DFT results

HSE12 predicts that the (100) face of monoclinic Pd5Au intermetallic in C2/m (6.8 Å thin film) has a density of electronic states g(E) within roughly 0.2 eV on either side of the Fermi level of 0.812 states/eV per atom.